Crystal	Space group	System	Theory	Result
cubic InP	F-43m, #216	S–Be complex (SP–BeIn), charge 0, C3v symmetry, local vibrational mode: the 5th highest of 6, mostly of atoms other than the defect's Be, 2-fold degenerate, in a phonon gap	r²SCAN	share of the mode's kinetic energy (on an S 2.41 Å from the defect's Be) 0.58; share of the mode's kinetic energy (on a P 2.25 Å from the defect's Be, the highest in share of 3 such) 0.06; share of the mode's kinetic energy (on the defect's Be) 0.05; share of the mode's kinetic energy (on a P 2.25 Å from the defect's Be, the 2nd highest in share of 3 such) 0.05; share of the mode's kinetic energy (on a P 2.25 Å from the defect's Be, the 3rd highest in share of 3 such) 0.05
hexagonal GaN	-	Li–B complex (LiGa–BGa), charge -1, C1 symmetry, local vibrational mode: the 4th highest of 9, in a phonon gap	r²SCAN	share of the mode's kinetic energy (on an N 1.65 Å from the defect's B) 0.25; share of the mode's kinetic energy (on an N 1.60 Å from the defect's B) 0.22; share of the mode's kinetic energy (on an N 1.66 Å from the defect's B) 0.14; share of the mode's kinetic energy (on the defect's B) 0.13; share of the mode's kinetic energy (on an N 1.67 Å from the defect's B) 0.12